Simulation summary

compound & symmetry & theory & volume [Å³/atom] \\
\hline
Ga2Al2PN3 & P3m1 & PET-MAD-S 1.6 (machine-learned potential) & 12.9 \\